Within optB88-vdW//rev-vdW-DF2, CC(C)CHCHCC on the (10-15) surface of ruthenium (remark: the same calculation in rev-vdW-DF2 missed its lab check) is found to have a formation energy relative to CH4(g) and H2(g) of 7.31 eV.

Within r2SCAN+rVV10//rev-vdW-DF2, CoCp adsorbed on Co/Si-terminated CoSi2(110) (remark: the same calculation in rev-vdW-DF2 missed its lab check) is found to have a ΔE_f (vs. Co(s), CH4(g), H2(g)) of 4.82 eV.

CCHCHCHCHCO on the (111) surface of rhodium was studied in rev-vdW-DF2 (remark: this method missed its lab check), where its formation energy relative to CH4(g), H2O(g) and H2(g) equals 5.58 eV.

interstitial oxygen in amorphous indium gallium oxide (In:Ga = 1:2) (at a site where it rests at charge 0 as a peroxide ion, with O bonded to Ga at 1.97 Å, Ga at 1.99 Å, and O bonded to Ga at 2.13 Å, In at 2.23 Å, Fermi level at the conduction band minimum, against ½O2) was studied in DD-PBE0 (remark: a learned potential made the glass; not checked against measurements, and a related check on crystals missed; one site in one model), where its formation energy in charge state 0 equals 1.13 eV and its formation energy in charge state -2 equals -1.73 eV.

Within rev-vdW-DF2, Ni(tmeda)Cl adsorbed on Al/Ni-terminated NiAl(110) (tmeda: tetramethylethylenediamine) (remark: this method missed its lab check; some starts fell apart, so it may be short-lived) is found to have a ΔE_f (vs. Ni(s), CH4(g), NH3(g), HCl(g), H2(g)) of 3.56 eV.

CH3CH on Al-terminated Al3Ti(110) was studied in rev-vdW-DF2 (remark: this method missed its lab check), where its formation energy relative to CH4(g) and H2(g) equals 1.57 eV.

Within DD-PBE0, fluorine incorporated in place of oxygen in a low-density amorphous InGaZnO4 network (mass density 5.53 g/cm³) (fourfold O site in the pristine host with Ga at 1.90 Å and In at 2.25, 2.25 and 2.32 Å, E_F = E_C, ½F2 and ½O2 as references) (remark: a learned potential made the glass; not checked against measurements; one site in one model) is found to have a formation energy in charge state +1 of -0.71 eV.

Within HISS, an O vacancy near the interface of monoclinic HfO2(001) on amorphous SiO2 (0.2 Å into the monoclinic HfO2 from interface 1, at a site bonded to 2 Hf + 1 Si, Fermi level at the VBM of monoclinic HfO2, against O2 molecules) (remark: one site in one model; the defect moves or rebonds away from this site; not checked against measurements) is found to have a defect formation energy in charge state +2 of -4.43 eV.